Simulation summary

compound & symmetry & system & theory & remark & result \\
\hline
Au₂O₇Se₂ & #32 & - & r²SCAN+rVV10 & - & shortest contact between layers 2.86 Å \\
SnI₂O₆F₂ & #4 & - & r²SCAN+rVV10 & - & energy of formation -1.10 eV/atom \\
Sr₆YCrB₆O₁₈ & #148 & - & r²SCAN+U & - & energy above hull 0.0 meV/atom; density 4.31 g/cm³ \\
AgBi2Se3Cl & P21/m & Ag vacancy, in the growth that favours it most & r²SCAN+rVV10 with HSE06 band edges & further charges may be stable & formation energy with Fermi level at valence band top (charge +1) 0.46 eV; formation energy with Fermi level at valence band top (charge -1) 0.64 eV \\